Computed values

## Ba5P4 (Cmce)
r2SCAN with spin–orbit coupling results
remark: The undoped crystal's own electrons and holes change the coefficient by 10 μV/K or more up to 10¹⁸ per cm³ at 900 K, and the second set's often at heavier doping and lower temperature too. Those values hang on the gap, and on giving electrons and holes the same relaxation time. r2SCAN usually makes a gap too narrow. HSE06 gives these bands a gap of 1.52 eV
Seebeck coefficient at zero doping and 600 K with 1/τ(E) ∝ DOS(E): 873 uV/K
Seebeck coefficient at zero doping and 900 K with 1/τ(E) ∝ DOS(E): 529 uV/K

## Al5P3Se3 (Pmm2, #25)
r2SCAN with spin–orbit coupling results
Seebeck coefficient at zero doping and 600 K with 1/τ(E) ∝ DOS(E): -926 uV/K
Seebeck coefficient at zero doping and 900 K with 1/τ(E) ∝ DOS(E): -590 uV/K